First-principles data

According to DFT (PBEsol), tetragonal Sc₄Ru (I4/m) has a formation enthalpy of -0.27 eV/atom.

At the LAK level, Pt2NiCuAl6 (Amm2) (remark: doubtful: it includes the strain energy of another functional's geometry) shows a formation enthalpy of -0.59 eV/atom.

At the DFT (PBEsol) level, rhombohedral In₅GaAlN₇ (R3m) shows a theoretical smallest direct gap of 0.607 eV.

According to HSE03, monoclinic C₅H₅NO₃S (P2₁/c) (under 6 GPa pressure) has an electron band mass of 1.53 m_e.

At the MACE-MPA-0 (machine-learned potential) level, monoclinic LaRuAl (C2/m) (remark: without LO-TO splitting) shows a highest phonon wavenumber at q = 0 (without LO–TO splitting) of 313 cm-1.

At the MN15-L level, TiIr (P4/mmm) (+1.6% uniaxial strain along [110]) shows a theoretical energy gap of 0.00 eV. When unstrained TiIr (phase not stated) is measured, the band gap is 0 eV (a metal, no gap).

At the HSEsol level, tetragonal Gd₃S₂F₄ (I4/mmm) (-1.5% uniaxial deformation along [001]) shows a volume per atom of 15.9 A^3/atom.

At the DFT (PBEsol) level, monoclinic HgMg₂Zn₂SeTe₄ (Cm) (biaxially strained by +1% in the (010) plane) (remark: doubtful: the gap is so narrow that the bands may be inverted) shows an electron band mass of 0.06 m_e.

According to DFT (LDA), tetragonal Sr₄Sb₂O (I4mm) (remark: doubtful) has a formation enthalpy of -1.86 eV/atom.

At the DFT (PBEsol) level, tetragonal CrRh₂Pb (I4/mmm) shows a power reflection coefficient at 589 nm of 65.14 %, an index of refraction n for 589 nm light of 3.768, a k (589 nm) of 4.528, an index of refraction n for 193 nm light of 1.596 and a k (193 nm) of 1.929.

At the DFT (r2SCAN) level, tetragonal MnFe₃Ni₁₂ (P4/mmm) (+0.5% uniaxial deformation along [110]) shows a volume per atom of 11.0 A^3/atom.

At the hybrid DFT (HSE06) level, Cs3RbSe2 (P-4m2) shows a theoretical energy gap of 2.54 eV.